First-principles data

## MgCd2ZnS2O2 (Pm)
PBEsol+U results
remark: doubtful: it includes the strain energy of another functional's geometry
formation energy referenced to the Pm phases of MgCd2ZnO4 and MgCd2ZnS4: 3.478 meV atom⁻¹